Benchmark for La2SiO5 (P21/c)

Band gap: calculated: QSGW 8.09 eV; PBE0 6.95 eV; DD-RSH-CAM with spin-orbit coupling 7.70 eV; r2SCAN0 7.28 eV; GGA-PBEsol 4.56 eV; DD-r2SCANH with spin-orbit coupling 7.45 eV; HSE 6.23 eV; r2SCAN+rVV10 5.08 eV; r²SCAN 5.10 eV; an optimally tuned hybrid with spin-orbit coupling 7.05 eV | expt.: 4.94 eV (optical gap, undoped, indirect-allowed Tauc plot, diffuse reflectance)